r2SCAN predicts that Ca3Sn5 intermetallic (No. 11) has a volume per atom of 30 Å³ per atom.
PBE gives TbCoGa5 intermetallic (No. 123) a density of 7.67 g/cm³, a ΔE vs. competing phases of -6 meV atom⁻¹ and a Fermi-level density of states of 0.30 per eV per atom.
r2SCAN+rVV10 gives RbAuI2Br (No. 12) a net magnetic moment μ of 0.0 μB per atom.
r2SCAN gives La2Zn8Al9 intermetallic (No. 166) a net magnetic moment μ of 0.0 μB per atom.